Simulation summary

- cubic double perovskite Sr<sub>2</sub>AlNbO<sub>6</sub>, at 300 K: DFT-r2SCAN cubic anharmonic force as a percentage of the harmonic force at classical thermal displacements 12, percentage contribution of four-phonon processes to the scattering of heat-carrying phonons 17, wave-like tunneling share of κ<sub>L</sub> in percent 9
- triclinic CaFeP<sub>2</sub>O<sub>7</sub> in P-1, #2, at 300 K: r²SCAN+U cubic anharmonic force as a percentage of the harmonic force at classical thermal displacements 13, percentage contribution of four-phonon processes to the scattering of heat-carrying phonons 17, wave-like tunneling share of κ<sub>L</sub> in percent 36
- antifluorite Mg<sub>2</sub>Sn in Fm-3m, #225, at 300 K: DFT-r2SCAN cubic anharmonic force as a percentage of the harmonic force at classical thermal displacements 23, percentage contribution of four-phonon processes to the scattering of heat-carrying phonons 7, wave-like tunneling share of κ<sub>L</sub> in percent 2
- cubic tantalum rhodium germanide TaRhGe in F-43m, #216, at 600 K: DFT-r2SCAN cubic anharmonic force as a percentage of the harmonic force at classical thermal displacements 16, percentage contribution of four-phonon processes to the scattering of heat-carrying phonons 5, wave-like tunneling share of κ<sub>L</sub> in percent 1